## orthorhombic magnesium orthovanadate [#64], Co_Mg (site 1 of 2), 1 out of 6
DD-RSH-CAM results
theoretical widest band gap in the vicinity of the Fermi level: 6.510 eV
theoretical energy gap between occupied and unoccupied states: 6.510 eV
net spin magnetic moment per cell: 3 μ_B
highest spin magnetic moment among all atomic sites: 2.784 μ_B
observed: undoped Mg3V2O8 (Cmce): optical gap = 3.85 eV (fundamental absorption boundary, optical absorption)